At the MACE-MPA-0 (machine-learned potential) level, NiPd$_2$Sc$_3$ (P4/mmm) (uniaxially strained by -1% along [110]) shows an elastic strain energy of 0.571 meV atom⁻¹ and a tension-positive uniaxial stress of -1.041 GPa.

According to MACE-MPA-0 (machine-learned potential), MnSi$_4$ (Im$\bar{3}$m) has a mean atomic volume of 15.2 Å³/atom.

According to r²SCAN+rVV10, Mg6NbV2Pb3 (C2/m) has a D(E) averaged from about 0.4 eV below to about 0.4 eV above E$_F$ of 0.384 states/eV per atom, a near-E$_F$ spin polarization of 3.21 % and a highest spin moment of any atom of 2.727 Bohr magnetons.

At the r²SCAN+D3(BJ) level, trigonal Se (P3121) (remark: doubtful: two programs disagree under rev-vdW-DF2) shows a unit-cell parameter a of 4.317 angstrom. In experiments on it, a = 4.36 Å (hexagonal, 298 K).

According to G0W0+BSE, AlNbO$_4$ (aluminum orthoniobate) (P2/c) (+2% biaxial strain parallel to (100), zero out-of-plane strain) has a lowest direct exciton binding energy of 0.720 eV, a lowest dipole-allowed exciton energy of 4.341 eV and a refractive index at 589 nm including excitonic effects of 2.280.

According to r2SCAN meta-GGA, Mg2SeTe (R-3m) (-0.8% biaxial strain in the (0001) plane) has an elastic strain energy of 1.203 meV atom⁻¹ and an average in-plane stress (tensile positive) of -1.030 GPa.

At the DFT-LDA level, As$_2$In$_4$PSb (I$\bar{4}$) shows a formation energy from the elements of -0.17 eV per atom.

At the OFR2 level, HfN$_3$NbTi (I4mm) shows a formation energy from the elements of -1.73 eV per atom.

At the DFT (PBEsol) level, Ba2STe (P4/mmm) shows a mean atomic volume of 37.3 Å³/atom.

At the r2SCAN meta-GGA level, Ga$_2$N$_4$ScY (P4mm) shows a mean atomic volume of 11.5 Å³/atom.

At the AM05+SOC level, Sc4As3S (Cmmm) shows a D(E) averaged from about 0.2 eV below to about 0.2 eV above E$_F$ of 0.245 states/eV per atom.

At the DFT (PBEsol) level, ordered Sr$_{0.25}$Ca$_{0.75}$Te (Cmmm) shows a low-frequency dielectric constant of 12.4.